DFT results

## S2Sb2SnTe2 [R3m], neutral tin monovacancy, 28-atom supercell, referenced to the pure elements
revTPSS results
remark: doubtful: it includes the strain energy of another functional's geometry
defect formation energy: 1.7 eV

## (010) Ge2NbTi surface [Cmmm], 9.4 Å thick layer
RPBE results
work function: 3.4 eV

## (010) C2SiZr surface [Pmc21], 12.5 Å thick layer
PET-MAD-S 1.6 (machine-learned potential) results
surface energy: 2.0 J/m2

## GeLaNi2Si [I4mm]
r²SCAN results
density of states within about 0.2 eV of the Fermi level: 0.723 states/eV per atom

## BiI3-type Cl3Fe, 2D slab, 1 monolayer
rVV10 results
remark: not the ground state
ionization energy: 7.3 eV

## Sc3AlN4 [Pmmm]
r²SCAN results
density: 4.207 g/cm³
mean distance to the nearest neighbour: 2.174 Å
lattice constant a: 3.108 Å
lattice constant b: 4.444 Å
lattice constant c: 12.45 Å
mean distance from Al to its 6 nearest neighbours: 2.167 Å

## (110) zincblende GeSn surface, d_slab = 8.7 Å, hydrogen termination
HSE06 results
calculated smallest direct gap: 1.574 eV

## GaIn2Te3 [P-3m1], neutral nitrogen at an interstitial site, 24-atom simulation cell
r²SCAN results
largest shift of a host atom: 0.864 Å

## AsMnPd [P31m], neutral palladium on the arsenic site (next to 6 Mn and 3 Pd), 27-atom supercell, referenced to the pure elements
PBE results
defect formation energy: 0.4 eV

## SrAuSi3 [I4mm], (100) surface, 8.8 Å film
PBEsol results
surface energy: 0.8 J/m2

## Al2SeTe, arsenic at the selenium position in a sheet, substitution level 1/9
PBE0@PBE results
remark: doubtful
electron affinity: 4.5 eV

## Cd5Mg3S6Se4Zn2 [P1]
r²SCAN results
volume: 25 Å³/atom

## TiNiSi2 [Pmn21], (100) surface, 5.7 Å film
PBE results
surface energy: 1.4 J/m2

## HfS4Ti [C2/c], 2D slab, 2-layer slab
PET-OMat-S+D3(BJ) (machine-learned potential) results
cleavage energy: 0.5 J/m2

## BiSb3Se3Te3 [Pm]
LAK results
remark: doubtful: the gap is so narrow that the bands may be inverted
hole mass (harmonic mean over directions): 0.076 m_e

## CdGa4MgO8 [F-43m]
GFN1-xTB (tight binding) results
volume: 12 Å³/atom

## Ga3P2As [Imm2], (010) surface, 17.8 Å film
HSE06@PBE results
electron affinity: 3.9 eV

## As4GeSiZn2 [I-4], neutral arsenic monovacancy, 40-atom supercell, referenced to the pure elements
PET-MAD-S 1.6+D3(BJ) (machine-learned potential) results
defect formation energy: 2.7 eV

## (010) Li2NbO6Ta surface [Amm2], 13.3 Å thick layer
MACE-MPA-0 (machine-learned potential) results
surface energy: 0.3 J/m2

## (100) Al2NiPt surface [Pmn21], 6.2 Å thick layer
PBE results
density of states within about 0.2 eV of the Fermi level: 0.455 states/eV per atom

## AlGa3N4 [Cm]
PBE0 results
calculated widest gap near the Fermi level: 4.457 eV
calculated gap between filled and empty levels: 4.457 eV
lab value: Al0.25Ga0.75N (alloy, amorphous): optical gap 4.1 eV (film, from transmission cutoff near 300 nm, UV-visible transmission)

## SnGeS2Se2 [Pm], sheet, 1 layer
PBE+D3(BJ) results
mean distance to the nearest neighbour: 2.522 Å
height between the outermost atoms: 3.032 Å
lattice constant a: 3.630 Å
lattice constant b: 6.292 Å

## Ge5N8Si [Pm]
HSE06@PBE results
calculated widest gap near the Fermi level: 3.712 eV
calculated gap between filled and empty levels: 3.712 eV

## rock-salt TiN [Fm-3m], (001) surface, 6.3 Å film
LDA results
mean distance to the nearest neighbour: 2.029 Å
distance between the film's outermost nuclei: 4.298 Å
shortest distance between two atoms: 1.964 Å

## (110) AgAlRhRu surface [F-43m], 4.4 Å thick layer
PBE results
surface energy: 1.5 J/m2

## (11-20) AlFHfN2 surface [P-6m2], 6.6 Å thick layer
PBE results
surface energy: 0.9 J/m2

## AlBN2 [P3m1], (11-20) surface, 5.7 Å film
vdW-DF results
remark: doubtful: it includes the strain energy of another functional's geometry
surface energy: 0.9 J/m2

## (100) GeSiW surface [I4mm], 4.9 Å thick layer
PBEsol results
surface energy: 2.4 J/m2

## ScInZr2N4 [R3m], neutral Zr vacancy (site 2 of 2), 32-atom cell, from the pure elements
r2SCAN+rVV10 results
remark: doubtful: it includes the strain energy of another functional's geometry
defect formation energy: 3.4 eV

## Ge4SeS3 [R3m]
rev-vdW-DF2 results
hole mass (harmonic mean over directions): 0.189 m_e
energy of mixing from GeSe and GeS in the R3m structure: 6.243 meV/atom

## PbCdI4 [P2/m], sheet, 1 layer
PBE+D3(BJ) results
mean distance to the nearest neighbour: 3.063 Å
height between the outermost atoms: 3.719 Å
lattice constant a: 4.362 Å
lattice constant b: 7.726 Å

## CGe2Si2Sn [P3m1], boron at the carbon position, substitution level 1/4
r²SCAN results
remark: doubtful
substitution energy: -0.6 eV